hydroxylated monoclinic HfO2(-111), with 2.3 terminal OH and 2.3 bridging OH per nm², Mo atom (bonded to 4 N, and to 2 O of the surface) of intact adsorbed Mo(NtBu)2(NMe2)2, coverage 0.57 per nm²
functional: r2SCAN ΔSCF on r2SCAN+rVV10 geometries
remark: its lab check passed, but had no case like this; its calibration, in a metal, may not carry over; less sure for a transition metal in a compound
Mo 3d5/2 binding energy (referenced to the vacuum level of the adsorbate-free surface, calibrated to one measured line): 235.37 eV

amorphous oxide with a metal composition of In:Ga:Zn = 3:2:1, Ga atom (bonded to 4 O; 3.98 Å from the defect) at an O vacancy holding one H (charge +1; as H on metal; the missing O was bonded to 1 In, 2 Ga and 1 Zn; nearest metals Ga at 1.9 Å, In at 2.4 Å, Zn at 2.5 Å, Ga at 2.6 Å and Ga at 3.5 Å)
functional: HSE06 on r2SCAN geometries
remark: such values missed their lab check; a learned potential made the glass
⁷¹Ga quadrupole coupling constant (C_Q): 13.7 MHz

amorphous ternary oxide containing indium and zinc in a mole ratio of 1 to 2, Zn atom (bonded to 4 O; 3.21 Å from the defect) at interstitial H (charge -1; as H on metal; nearest metals Zn at 1.6 Å, Zn at 1.7 Å, Zn at 3.2 Å, Zn at 3.2 Å and Zn at 3.2 Å)
functional: LAK on r2SCAN geometries
remark: such values missed their lab check; a learned potential made the glass; usually not the lowest form at this charge
nuclear quadrupole coupling constant C_Q of ⁶⁷Zn: 18.2 MHz

N₂H₄* + F* → NH₂NH* + HF* on Rh(111) (9.9 F/nm² precoverage), 1.01 nm² of surface per periodic cell
functional: RPBE//rev-vdW-DF2
remark: it binds differently on the clean surface
ΔEa,app (covered − clean), with gas-phase reference states: -0.26 eV

amorphous ternary oxide containing gallium and zinc in a mole ratio of 1 to 1, O atom (bonded to 1 Ga and 3 Zn at 1.86 to 2.08 Å), quenched structure 6, no defects
functional: r2SCAN with semicore states
remark: such values missed their lab check; a learned potential made the glass
electric quadrupole coupling constant C_Q of the O-17 nucleus: -2.07 MHz

galena (PbS) (space group Fm-3m), interstitial Mn
functional: r2SCAN+rVV10
manganese Bader net charge at a total defect charge of +2: 1.11 e

unsupported orthorhombic TiO₂(001) film (α-PbO₂ type, Pbcn, 6 cation layers), Miller indices referred to a 4.5 × 5.5 × 4.9 Å cell, 2×1 surface cell, 2 HF adsorbed per 50 Å² cell on each surface
functional: LDA on r2SCAN+rVV10 geometries
remark: not checked against measurements
surface energy per unit area (mean of both faces, relative to the crystal and free HF at 0 K): 0.1 J/m²
energy of adsorption on the initially bare film, per HF (negative when energetically favoured): -2.075 eV

amorphous oxide with a metal composition of In:Ga:Zn = 2:1:3, Zn atom (bonded to 4 O; 2.33 Å from the defect) at interstitial H (charge -1; as a hydroxyl; nearest metals Zn at 2.1 Å, Zn at 2.3 Å, Zn at 2.4 Å, In at 2.5 Å and In at 2.7 Å)
functional: HSE06 on r2SCAN geometries
remark: such values missed their lab check; a learned potential made the glass; the structure isn't a minimum in HSE06; metals trap two of the electrons, and in HSE06 such forms are almost never as stable as charge +1; includes a lasting rearrangement of the glass
nuclear quadrupole coupling constant C_Q of ⁶⁷Zn: 28.2 MHz

SH/H-terminated Ge(100)-(2×1), one SH and one H per dimer, with the SH groups all on one side of the row, etch step (*Ge)2(*GeH)Ge(SH) + HCl(g) → (*Ge)2GeCl(SH) + *GeH2 (HCl breaking the Ge-Ge dimer bond), Ge site with initial Ge–S 2.26 Å and Ge–Ge 2.45/2.46/2.50 Å, 1.28 nm² cell
functional: transition-state theory on ωB97M-V//r2SCAN+rVV10
remark: r2SCAN+rVV10 missed its lab check on barriers; a lower path may exist
log10 r (r in s⁻¹ per free site) from the gas phase at 1 Torr, 25 °C: -19.3
log10 r (r in s⁻¹ per free site) from the gas phase at 1 Torr, 250 °C: -9.7
log10 r (r in s⁻¹ per free site) from the gas phase at 1 Torr, 600 °C: -4.5
log10(k/s⁻¹) from the adsorbed state at 25 °C: -12.9
log10(k/s⁻¹) from the adsorbed state at 250 °C: -1.9

initially clean Ta(110) after adsorption of 6.5 Cl atoms per nm², reaction 1/2 Cl2(g) → Cl(surface), simulation cell with a 0.92 nm² cross-section parallel to the surface
functional: rev-vdW-DF2//r2SCAN+rVV10
remark: r2SCAN+rVV10 missed its lab check
integral reaction energy at this coverage, averaged from zero coverage: -3.28 eV
average reaction energy from 4.3 per nm² to this coverage: -3.12 eV

OH-terminated amorphous InGaZnO₄ (6.9 OH nm⁻²), Sn atom (in C4H13N2OSn; bonded to O and 2 N, and to 3 O of the surface) of the adsorbed product of the step O-Sn(NMe2)3* + H2O → O-Sn(NMe2)2(OH)* + HNMe2 (earlier: Sn(NMe2)4 binds at O-H and loses NMe2 as HNMe2), coverage 0.86 × 10¹⁴ cm⁻²
functional: PBEsol ΔSCF on r2SCAN+rVV10 geometries
remark: not checked against measurements; one small patch, and a learned potential made the glass; the surface is metastable, as it has a lower form; the product may have lower forms
Sn 3d5/2 core-level shift vs. Sn bonded to 4 N in gas-phase tetrakis(dimethylamido)tin: -0.74 eV

wurtzite AlN (space group P63mc), Ge on Al's site next to Li on Al's site, charge 0, spin 1/2, about Cs symmetry, nucleus: N with 4 Al at 1.89 to 1.91 Å, 2.88 Å from the atom with the most spin, mean of 2 alike
functional: r2SCAN on HSE06 geometries
e²Qq/h (¹⁴N): 0.20 MHz
Voronoi spin population of the atom: 0.047 electrons

yttrium aluminum garnet (Al₅Y₃O₁₂), Agᵢ center, each chemical potential set to the energy per atom of the pure element
functional: HSE06
remark: a lower state may be missing; the guest may have taken a host atom's site; not checked against measurements
ΔEf(q = -1) with the Fermi energy at the VBM: 13.66 eV

4H-SiC (space group P6₃mc), (v_{Si} + B_{C}) complex, at the h site of C and the k site of Si, spin moment 1 μB in charge state -2 and 0 μB in charge state -3
functional: r²SCAN
remark: the same atoms are lower as another defect; such values missed their lab check
luminescence band width at 0 K for capture of a hole by the defect with charge -3: 0.33 eV

hydroxylated α-cristobalite SiO₂(101) with 4.9 nm⁻² single (≡Si–OH) silanols, one impact of a neutral 25 eV Ar atom, normal incidence, b(H) = 0.60 Å and b(O) = 1.31 Å, with H 0.1 Å above and O 0.3 Å below the top, Ts = 0 K
functional: r2SCAN molecular dynamics
remark: the total energy wasn't well conserved; one trajectory, not a mean
total kinetic energy of the atoms remaining at the end of the 236 fs trajectory: 7.44 eV
ΔE_pot at end of run (236 fs): 9.06 eV
total energy absorbed by the damping that represents the bulk at the final time of 236 fs: 9.24 eV

Al(C₂H₅)I* dissociating to Al(C₂H₅)* + I* on Al/Cu-terminated θ-CuAl₂(101)
functional: rev-vdW-DF2
remark: this method puts whole depositions too far uphill
ΔEr (each adsorbed species calculated separately): -0.13 eV

interstitial metal atom, Mn, in organosilicate low-k dielectric (SiCOH) with [CH3]/[Si] = 2/3, most stable site in each amorphous cell, cell-averaged
functional: PBEsol on r2SCAN geometries
remark: not checked against measurements; the glass is a bond-switching model; this method may prefer other sites
(2+/+) thermodynamic transition level above the valence band edge: 2.66 eV
(+/0) thermodynamic transition level above the valence band edge: 2.72 eV

the gas-phase protolysis Al(CH3)2Cl + (CH3)2NNH2 → Al(CH3N(CH3)NH)(CH3)Cl + CH4
functional: PW6B95-D3(BJ)//ωB97X-D3(BJ)
ΔH_rxn at 298 K: -114.3 kJ/mol

interstitial La impurity in hydrogenated silicon carbonitride dielectric (amorphous SiCN:H, [H] = 21 at.%), most stable site in each amorphous cell, cell-averaged
functional: r2SCAN+rVV10 on r2SCAN geometries
remark: not checked against measurements; the glass is a bond-switching model; the guest binds to a flaw of the glass in some cells; inside a band
(3+/+) thermodynamic transition level above the valence band edge: -0.09 eV

m-Hf₀.₅Zr₀.₅O₂ (001) slab in vacuum (P21/c, 6 cation layers), Hf and Zr planes in alternation, 2×1 cell, bare slab, 1 Sr substituted for Hf and 1 O vacancy per 53 Å² cell, dopants at mid-thickness
functional: LDA on r2SCAN+rVV10 geometries
remark: not checked against measurements
energy to dissolve NaCl-structure SrO in the host and precipitate monoclinic HfO₂: 0.974 eV per Sr

acid hydrolysis of the Ge–Si bond in the SiGe cluster model Ge(SiH₃)₂(OH)-SiH₃ by aqueous H₃O⁺, 1 M etchant, +3 explicit H2O, direct reaction, no adduct formed
functional: ωB97M-V/C-PCM//B3LYP-D4
remark: this method missed its lab check; probably too high, as the hydronium must stay beside the bond; ωB97M-V's barriers for Ge and SiGe are far above those from measured etch rates
ΔG‡ at 25 °C (maximum rise in G from the reactants or any prior minimum): 188.6 kJ/mol
base-10 logarithm of the per-bond Eyring rate in s⁻¹ at 25 °C and an etchant concentration of 1 mol L⁻¹: -20.2

N_O point defect close to the interface of amorphous Al₂O₃ on amorphous InGaZnO₄, site with 1 Ga, 2 In and 1 Zn neighbors in amorphous InGaZnO₄, 2.7 Å away from interface 2
functional: HSE06
remark: one site in one model; the defect moves or rebonds away from this site; not converged with the cell's size; an unsure charge correction; this method missed its lab check
trap energy ET − EV for the +5/+4 transition, with respect to the a-InGaZnO₄ valence band: 1.34 eV
trap level (+5/+4) below EC of a-InGaZnO₄: 1.29 eV
trap energy ET − EV for the +5/+4 transition, with respect to the a-Al₂O₃ valence band: 1.23 eV
trap level (+5/+4) below EC of a-Al₂O₃: 4.20 eV

rhombohedral AlLaO₃, Nᵢ center, at the chemical-potential limit giving the lowest formation energy, Δμ(N) = -1.03 eV (elemental reference)
functional: r2SCAN with HSE06 band edges
remark: a lower state may be missing; not checked against measurements
ΔEf(q = +3) with the Fermi energy at the VBM: 2.54 eV
ΔEf(q = +2) with the Fermi energy at the VBM: 3.38 eV
ΔEf(q = +1) with the Fermi energy at the VBM: 5.12 eV
ΔEf(q = 0) with the Fermi energy at the VBM: 6.87 eV
ΔEf(q = -1) with the Fermi energy at the VBM: 9.53 eV
ΔEf(q = -2) with the Fermi energy at the VBM: 14.71 eV

trigonal W₂C (space group P3̄1m), vacancy-mediated lithium diffusion, W-site species + V_W pair, chemical-potential range cut off by elemental precipitation or spontaneous vacancies, stability against other compounds not imposed
functional: PBEsol on r2SCAN geometries
remark: the same calculation in r2SCAN missed its lab check; diffusion in real samples may be far faster
W-rich activation energy for diffusion via equilibrium vacancies: 4.87 eV
C-rich activation energy for diffusion via equilibrium vacancies: 4.76 eV

HfO₂/SiO₂/(001) Si heterostructure, O vacancy (charge 0; 2.7 Å into the amorphous HfO2 from the SiO2/HfO2 interface nearest the channel's upper face; nearest its centre are Hf at 2.0 Å, Hf at 2.1 Å and Hf at 2.2 Å) in a stack
functional: PBEsol on HSE06 geometries
remark: atoms' shifts narrowly missed their lab check; one small model of the interface
initial-state Hf 4f BE with the defect minus that without it, for one atom 2.0 Å from the defect center: -0.08 eV
initial-state Hf 4f BE with the defect minus that without it, for one atom 2.1 Å from the defect center: -0.04 eV
initial-state Hf 4f BE with the defect minus that without it, for one atom 2.2 Å from the defect center: -0.16 eV
initial-state ΔBE(O 1s) due to the defect (single atom, lower ΔBE of 2 site types 2.5 Å from defect center): 0.11 eV
defect-induced chemical shift of the oxygen 1s binding energy (initial state, one atom, higher-valued of 2 environments at 2.5 Å from the defect centre): 0.24 eV
initial-state ΔBE(O 1s) due to the defect (single atom, lower ΔBE of 2 site types 2.7 Å from defect center): 0.04 eV

amorphous In-Ga oxide (In:Ga = 1:1), O atom (bonded to 1 In and 2 Ga; to 1 In and 3 Ga without the defect; 3.75 Å from the defect) at an O vacancy holding two H (charge +2; as one H on metal and a hydroxyl; the missing O was bonded to 3 In and 1 Ga; nearest metals In at 2.0 Å, In at 2.2 Å, Ga at 2.4 Å, In at 2.8 Å and In at 3.8 Å)
functional: LAK on r2SCAN geometries
remark: such values missed their lab check; a learned potential made the glass
electric quadrupole coupling constant C_Q of the O-17 nucleus: 4.26 MHz

cubic V (space group Im3̄m), vacancy-trapped chlorine, nearest neighbors of Cl: 10 V
functional: PBEsol on rescaled r2SCAN geometries
remark: not checked against measurements; run without spin, though r2SCAN would give the crystal moments
interstitial Cl–vacancy binding energy without zero-point correction (positive = attractive): 2.53 eV
Eb(Cl–vacancy) for interstitial Cl (positive = bound, incl. r²SCAN ZPE): 2.57 eV

cubic BN (space group F4̄3m), Au_{B} center, each chemical potential set to the energy per atom of the pure element
functional: HSE06
remark: not checked against measurements
E_form (EF at midgap): 14.71 eV
favoured charge state with the Fermi energy at the middle of the band gap: -1 e
ΔEf(q = +1) with the Fermi energy at the VBM: 13.32 eV
ΔEf(q = 0) with the Fermi energy at the VBM: 14.93 eV
ΔEf(q = -1) with the Fermi energy at the VBM: 17.60 eV

amorphous phase of Ga₂O₃, one Ne atom, at one cell's bottleneck, in a ring of 5 Ga and 5 O atoms, centred 1.52 Å from the nearest atom of the undisturbed glass, closest contact Ne to O 2.22 Å, at the transition state
functional: r2SCAN+rVV10
remark: a learned potential made the glass; bonds of the glass change
Bader atomic charge Q(Ne): -0.06 e
largest atomic displacement u_max (glass atoms only): 1.02 Å
strain energy stored in the glass: 1.18 eV

pristine (100) facet of Cu, ordered monolayer of the thiol C7H8S (R-SH → RS* + ½ H2, R = benzyl), molecules packed at 4.51 per nm², 2 to a cell
functional: r2SCAN+rVV10 on rev-vdW-DF2 geometries
remark: not checked against measurements; without the metal adatoms that real thiolates bind
ΔE_rxn per molecule (vs uncoated surface + gas, negative if favourable): -2.11 eV

OH-terminated amorphous Al₂O₃ (7.2 OH nm⁻²), C atom (bonded to 2 H, N and C; one of 6 alike) of intact adsorbed Ta(NtBu)(NEt2)3, coverage 0.45 × 10¹⁴ cm⁻²
functional: HSE06 ΔSCF on r2SCAN+rVV10 geometries
remark: not checked against measurements; one small patch, and a learned potential made the glass; the surface is metastable, as it has a lower form; at best metastable, as a reacted form is lower
core-level C 1s binding-energy shift (relative to C bonded to 2 H, N and C in gaseous Ta(NtBu)(NEt2)3, a mean over 6 such atoms): -0.84 eV

gaseous CoCp(C2Me2)(CO), name: (2-butyne)(carbonyl)(cyclopentadienyl)cobalt
functional: ωB97M-V//ωB97X-D3(BJ)
remark: not checked against measurements
vertical detachment energy (VDE) of the structurally rearranged anion: 1.73 eV